First-principles data

Calculations on a neutral missing cadmium atom (v_Cd) (4-fold site) in Cd2PI (P3m1) (periodic cell with 36 atoms) with DFT (PBEsol) yield a maximum host-atom displacement of 0.294 Å.
With DFT (LDA), we obtain for neutral lithium in an interstitial position (Li_i) in selenium (P3_121) (periodic cell with 27 atoms) a maximum host-atom displacement of 0.204 Å.
With DFT (PBE), we obtain for a neutral missing oxygen atom (v_O) (site 3 of 4) in TaNbO5 (C2/m) (periodic cell with 28 atoms) a maximum host-atom displacement of 1.225 Å.
Calculations on neutral hydrogen in an interstitial position (H_i) in willemite-II silicon nitride (periodic cell with 28 atoms) with DFT (r2SCAN) yield a maximum host-atom displacement of 0.087 Å.
Calculations on a neutral P vacancy (next to 1 P) in WMoP3As (Cm) (36-atom cell) with DFT (PBEsol) yield a maximum host-atom displacement of 0.246 Å.
With DFT (PBEsol), we obtain for a neutral C-on-Si antisite (next to 2 C) in Si4CGe3 (Amm2) (32-atom cell) a maximum host-atom displacement of 0.566 Å.
With DFT (PBE), we obtain for a neutral Se interstitial in zinc-blende ZnSe (F-43m) (32-atom cell) a maximum host-atom displacement of 1.212 Å.
With DFT (PBEsol), we obtain for neutral carbon in an interstitial position (C_i) in copper (Fm-3m) (periodic cell with 27 atoms) a maximum host-atom displacement of 0.106 Å.